BaI₂OSr (space group No. 12) by hybrid DFT (HSE06) => calculated direct band gap 4.55 eV
Br₄CdSn (space group No. 12) by r2SCAN+rVV10 => bulk modulus B0 18 GPa
AgCs₂Te₄V (space group No. 70) by r2SCAN+rVV10 => calculated E_gap 0.56 eV
Sn3Br4F8 (space group P21/c) by rev-vdW-DF2 => ρ 3.85 g/cc, energy relative to the most stable decomposition products 9 meV atom⁻¹
CsN₄RbTaV (space group No. 82) by hybrid DFT (HSE06) => calculated E_gap 2.15 eV
BrPS₂Zn₄(110) surface (space group No. 31) by DFT (r2SCAN) => ionization energy 5.94 eV
Ti5Sb6 (space group P-31c) by DFT (r2SCAN) => ρ 6.29 g/cc, energy relative to the most stable decomposition products 30 meV atom⁻¹, cohesive energy Ec 4.01 eV atom⁻¹, density of states at the Fermi level 0.57 per eV per atom
As₂CsPa (space group No. 164) by DFT (r2SCAN) => net magnetization 0.00 μB/atom
CsHf₃N₄ (space group No. 194) by DFT (r2SCAN) => ρ 10.50 g/cc, energy relative to the most stable decomposition products 87 meV atom⁻¹, cohesive energy Ec 6.42 eV atom⁻¹, density of states at the Fermi level 0.18 per eV per atom
Ti4WGe5Sb5 (space group Fmmm) by DFT (r2SCAN) => net magnetization 0.00 μB/atom
Mg16Ge16Sb31N (space group P2) by HSEsol => volume per atom 29.7 Å3/atom
O₃ScSm (space group No. 62) by DFT (r2SCAN) => G-modulus 89 GPa, modulus of elasticity 230 GPa
Cl₆Mg₃S₄Se₄W₄ (space group No. 147) by G0W0 with spin-orbit coupling => calculated E_gap 1.73 eV
GaAlS2 (space group C2/c) by hybrid DFT (HSE06) => calculated direct band gap 2.35 eV, calculated energy gap including spin-orbit interaction 2.28 eV
Co₃NaO₆ (space group No. 63) by DFT (r2SCAN) => heat of formation -1.34 eV atom⁻¹
SrCaO(O2) (space group P4/nmm) by hybrid DFT (HSE06) => calculated direct band gap 4.51 eV, calculated energy gap including spin-orbit interaction 4.49 eV